crystal	space group	system	method	remark	result
TiGeSi	No. 15	-	r2SCAN	-	maximum phonon energy 47 meV
AgScZrSe4	No. 74	300 K	r2SCAN+rVV10	-	median mean free path of heat-carrying phonons 37 nm; median speed of heat-carrying phonons 1.8 km/s; median lifetime of heat-carrying phonons 18 ps
wurtzite MgTe	-	hole carriers	r2SCAN with spin–orbit coupling	-	S (300 K, doping 1e+18 cm⁻³) 557 uV/K; S (300 K, doping 1e+19 cm⁻³) 360 uV/K; S (300 K, doping 1e+20 cm⁻³) 174 uV/K; S (300 K, doping 1e+21 cm⁻³) 50 uV/K
CaGaN	No. 129	-	r2SCAN with spin–orbit coupling	The undoped crystal's own electrons and holes change the coefficient by 10 μV/K or more up to 10²¹ per cm³ at 300 K, up to 10²¹ at 600 K and up to 10²¹ at 900 K, and the second set's often at heavier doping and lower temperature too. Those values, of which some even have their sign reversed, hang on the overlap, and on giving electrons and holes the same relaxation time. r2SCAN can close a real gap. HSE06 gives these bands no gap	undoped electrical conductivity over relaxation time along the a axis at 300 K 510 ×10¹⁸ per Ω m s; undoped electrical conductivity over relaxation time along the a axis at 600 K 510 ×10¹⁸ per Ω m s; undoped electrical conductivity over relaxation time along the a axis at 900 K 510 ×10¹⁸ per Ω m s; intrinsic σ/τ along c at 300 K 75 ×10¹⁸ per Ω m s; intrinsic σ/τ along c at 600 K 75 ×10¹⁸ per Ω m s; intrinsic σ/τ along c at 900 K 74 ×10¹⁸ per Ω m s
Sr2Sb2O7	Imma	-	r2SCAN	-	average longitudinal optical (LO) phonon energy 58 meV
Ho2Cu2In	No. 127	-	r2SCAN	-	per-axis rms displacement of Ho atoms from equilibrium at 298 K 0.092 Å; per-axis rms displacement of Cu atoms from equilibrium at 298 K 0.101 Å; per-axis rms displacement of In atoms from equilibrium at 298 K 0.104 Å
Ag2Ga2SeS3	C2	-	r2SCAN	signs depend on the cell's orientation	second-order nonlinear coefficient d23 18.3 pm/V; second-order nonlinear coefficient d14 13.5 pm/V; second-order nonlinear coefficient d16 -11.8 pm/V; second-order nonlinear coefficient d22 3.92 pm/V
beta-Zr2N2S	-	-	r2SCAN	-	average longitudinal optical (LO) phonon energy 68 meV